Calculated properties

PBEsol on HSE06 geometries predicts that interstitial Hf in Si (charge +2, spin 1, about C3v symmetry, nucleus: Si with 4 Si at 2.33 to 2.52 Å and 1 Hf at 2.52 Å, 2.52 Å from the atom with the most spin, mean of 3 alike) (remark: the ground state is unsure; the isotropic part lacks core polarization) has an isotropic hyperfine constant a(²⁹Si) of -20.7 MHz and a ²⁹Si anisotropic hyperfine parameter b (with A∥ = a + 2b) of -0.41 MHz.